First-principles data

Crystal; Case; Method; Remark; Ga 2p core-level shift (CLS) from the mean Ga binding energy in the pristine film [eV]
low-density a-InGaZnO4 (ρ = 5.53 g/cm³); "Ga atom (neighbours O at 1.79, 1.86, 1.91 and 1.92 Å; nearest metal Zn at 2.84 Å), defect-free, quenched sample 6"; HSE06 ΔSCF on r²SCAN geometries; "not checked against measurements; a learned potential made the glass"; 0.27